Crystal & Symmetry & Functional & Formation energy from the elements [eV per atom] \\
\hline
BiSbSeTe2 & C2/m & PBE+D4 & -0.3 \\
MgCdGe$_{2}$As$_{4}$ & I$\bar{4}$, #82 & LDA & -0.1 \\